Calculations on MgCN2 (space group P63/mmc) (applied [1-100]–[11-20] shear of +2.25%) with B1WC yield a calculated band gap Eg of 4.83 eV.
With PET-OMat-S (machine-learned potential), we obtain for NiGa2Se4 (space group I-4) a Voigt–Reuss–Hill shear modulus of 13.50 GPa, a Young's modulus (Voigt–Reuss–Hill average) of 35.67 GPa, an elastic stiffness c11 of 42.61 GPa, an elastic stiffness c12 of 26.33 GPa, an elastic stiffness c13 of 28.43 GPa and an elastic stiffness c33 of 49.42 GPa.
With HSE, we obtain for Pb3CdTe2S2 (space group Pmmm) a volume per atom of 29.4 Å3/atom.
With MACE-MPA-0 (machine-learned potential), we obtain for Ca6HfS8 (space group Fm-3m) a polycrystalline longitudinal sound velocity of 5.561 km/s, a polycrystalline shear wave velocity of 3.282 km/s and a θD^el of 373.1 K.